Simulation summary

* P42/mnm SnO2 containing 5.7×10²⁰ Cl atoms/cm³ in place of 1.04% of the O atoms, neutral dopant superlattice, r2SCAN cell parameters of the undoped host, mm2 (C_2v) symmetry at the dopant, SOC excluded: TASK on r2SCAN geometries (remark: not checked against measurements; another form is close in energy, and other methods may prefer it) penetration of the Fermi level into the rigid conduction band of the undoped host filled with as many electrons 0.827 eV, Fermi-level density of states N(E_F) for the same number of electrons in rigid host bands 1.2e+21 per eV per cm³
* formation of dissolved [Zn(SO3)(H2O)5] from [Zn(H2O)6]²⁺ and SO3²⁻ in water with release of H2O, ligand, in any protonation state: sulfite: ωB97M-V/SMD//B3LYP-D4 with 12 explicit outer waters (remark: this method missed its lab check; the method's mean absolute error on like measurements is 1.8 log units) log stability constant (log₁₀ K) at 25 °C 5.9, standard Gibbs free energy change for the reaction at 25 °C -33.5 kJ mol⁻¹